{"formula": "In₂ScYN₄", "sg": "C2/m, #12", "case": "-2.4% (001) biaxial strain", "xc": "GGA-PBEsol", "static dielectric constant": 49.3}
{"formula": "NbLa₂KO₆", "sg": "C2/m, #12", "case": "+1% (001) biaxial strain", "xc": "r²SCAN", "remark": "without LO-TO splitting", "highest zone-center phonon frequency [cm⁻¹]": 792}
{"formula": "Zn₂PdMg", "sg": "I4/mmm, #139", "xc": "r²SCAN", "remark": "without LO-TO splitting", "highest zone-center phonon frequency [cm⁻¹]": 281}
{"formula": "Pd₂Rb₄As₃P", "sg": "Pm, #6", "xc": "GGA-PBEsol", "formation energy [eV per atom]": -0.49}
{"formula": "W₅TiSb₂", "sg": "P4̄m2, #115", "xc": "HSE", "remark": "without LO-TO splitting", "highest zone-center phonon frequency [cm⁻¹]": 317}
{"formula": "platinous sulfide", "sg": "P4₂/mmc, #131", "case": "(100) in-plane biaxial strain of -4.5%, no out-of-plane cell relaxation", "xc": "PET-MAD-S 1.6 (machine-learned potential)", "lowest optical phonon at the zone centre (negative if imaginary) [cm⁻¹]": 104.6}
{"formula": "Sn3SiGe4", "sg": "Pmm2", "xc": "r²SCAN", "theoretical band gap [eV]": 0.00}
{"formula": "K₂PF₅", "sg": "I4mm, #107", "xc": "SevenNet-l3i5 (machine-learned potential)", "remark": "without LO-TO splitting", "highest zone-center phonon frequency [cm⁻¹]": 798}